DFT results

formula; symmetry; system; functional; remark; result
TiCoGe; -; thin film exposing the (10-10) face, ≈10-Å-thick layer, indices in the ordered crystal's lattice basis; LDA; -; work function 5.00 eV
Fe5WSi4; -; thin film exposing the (110) face, approximately 8 Å thick, indexed in the ordered unit cell, with Cr on the outermost Fe sites; r²SCAN; -; "density of states within about 0.2 eV of the Fermi level 0.546 states/eV per atom; spin polarisation near the Fermi level -17.88 %; largest spin moment on one atom 2.655 μB"
trigonal TiMoSi3C5; P3m1, trigonal; In_Mo, substituted fraction x = 1/4; HSE06; doubtful: the average over energy may be far from the value at the Fermi level itself, and can even change the other way; density of states within about 0.4 eV of the Fermi level 0.134 states/eV per atom
monoclinic TlHfS2Cl(010) surface; P21/m, monoclinic; 12.8 Å thick film; LDA; -; ionization energy 5.79 eV
triclinic Y6P3TeSe2; P-1, triclinic; Br_Se, substituted fraction x = 1/6; MACE-MPA-0 (machine-learned potential); -; substitution energy 1.07 eV
orthorhombic Ag2ZnI4 (silver tetraiodozincate); Pmn21, orthorhombic; Cd_Zn, substituted fraction x = 1/4; HSE06; -; substitution energy 0.03 eV
Hf2TiN; Immm; -; PBEsol; -; density of states within about 0.4 eV of the Fermi level 0.637 states/eV per atom
triclinic CaPt5Sb; P-1, triclinic; Ca_Pt^0 (12-fold site), vs. pure elements, 42 atoms/cell; optPBE-vdW; doubtful: it includes the strain energy of another functional's geometry; defect formation energy -1.83 eV
InGa3P3As; Pm; -; PET-OMat-S (machine-learned potential); -; "shear modulus (Hill average) 39.94 GPa; Young's modulus (Hill average) 99.92 GPa; Poisson's ratio (Hill average) 0.251; Vickers hardness (empirical estimate) 6.030 GPa; longitudinal speed of sound in a polycrystal 5.194 km/s; transverse speed of sound in a polycrystal 2.995 km/s"
orthorhombic BaNCOI(001) surface; Pnma, orthorhombic; 17.7 Å thick film; TM; -; ionization energy 5.74 eV
rhombohedral Hf3NbN4; R-3m, rhombohedral; -; r²SCAN; doubtful; density of states within about 0.4 eV of the Fermi level 0.328 states/eV per atom
rhombohedral BaRh2In(11-20) surface; R-3m, rhombohedral; 6.9 Å thick film; vdW-DF-C09; -; computed band gap 0.00 eV
triclinic In3Si3PTe8; P1, triclinic; middle dopant–dopant configuration; r2SCAN+D3(BJ)-ATM; doubtful: the moment doesn't fit the electron count, so bands are partly filled on this k-mesh; "computed widest gap near the Fermi level 0.528 eV; computed gap between filled and empty levels 0.000 eV"
trigonal Sr3Ti2SnO9; P-3m1, trigonal; v_Sr^0 (site 2 of 2), supercell size: 30 atoms; revTPSS; doubtful: the moment doesn't fit the electron count, so bands are partly filled on this k-mesh; "net spin moment of the cell 1.899 μB; largest spin moment on one atom 0.177 μB"
NbPt6Ni2; C2/m; (001) surface, 11.5 Å film; r²SCAN; -; density of states within about 0.2 eV of the Fermi level 1.081 states/eV per atom
monoclinic Ba2Mg2Ga(001) surface; C2/c, monoclinic; 11.2 Å thick film; PBEsol; -; work function 2.82 eV